r2SCAN-L run on RuSn2 (I4/mcm) finished: density of states within about 0.4 eV of the Fermi level = 0.640 states/eV per atom
vdW-DF2 run on Ir3Si (I4/mcm) (remark: doubtful: it includes the strain energy of another functional's geometry) finished: formation energy = -0.12 eV per atom [measured: formation enthalpy = -36.7 kcal/mol (298 K)]
PET-OMAD-S (machine-learned potential) run on (110)-oriented Ba8Pt3Pd2 surface (C2/m), 15.3 Å thick finished: surface energy = 0.34 J/m²
PBEsol run on PbSbO2I (P21/m) finished: transverse speed of sound in a polycrystal = 1.187 km/s, elastic Debye temperature = 139.0 K
HSE12 run on In8P3AsSb4 (Pm) finished: computed gap between filled and empty levels = 0.095 eV
r2SCAN+D3(BJ) run on GaPSe4 (P-42c), S substituting for Se, 1 in 32 finished: substitution energy = -0.32 eV
PBEsol run on Sc2Ir6B (Fm-3m) finished: volume = 14.1 Å³ per atom
HSE06 run on TaNb14Sn (P4/mmm), V_Nb (q = 0) center (site 2 of 5), 32-atom supercell, elemental reference states (remark: doubtful: it includes the strain energy of another functional's geometry) finished: formation energy = 2.40 eV
LDA run on Sc5As4Se (Immm), V_Sc (q = 0) center (site 2 of 3), 30-atom supercell, elemental reference states (remark: doubtful: it includes the strain energy of another functional's geometry) finished: formation energy = 4.86 eV
mBEEF run on LaPtGe2 (Cmcm) finished: density of states within about 0.4 eV of the Fermi level = 0.357 states/eV per atom
r2SCAN run on (100)-oriented VRh2Pt surface (Ama2), 4.3 Å thick finished: mean distance to the nearest neighbour = 2.445 Å, distance between the film's outermost nuclei = 2.263 Å, shortest distance between two atoms = 2.404 Å
r2SCAN run on MgZrSb, (001) slab, thickness t ≈ 7 Å (ordered-cell indices) finished: density of states within about 0.2 eV of the Fermi level = 0.490 states/eV per atom
HSE06 run on CaAg2Ga2 (P4/nmm) finished: density of states within about 0.2 eV of the Fermi level = 0.373 states/eV per atom
r2SCAN run on La2OS2 (Ibam), P_O center, 1 out of 6 finished: lattice constant a = 6.522 Å, lattice constant b = 11.71 Å, lattice constant c = 6.062 Å, mean distance from the doped site to its 4 nearest neighbours = 2.597 Å, change in volume per atom = 2.365 %
r2SCAN run on (11-20)-oriented YScSe2 surface (R3m), 7.6 Å thick finished: work function = 3.16 eV
r2SCAN run on CuAl5 (P-6m2), V_Al (q = 0) center (site 2 of 3), 24-atom simulation cell finished: mean outward shift of the defect site's first shell of neighbours = -0.019 Å, largest shift of a host atom = 0.040 Å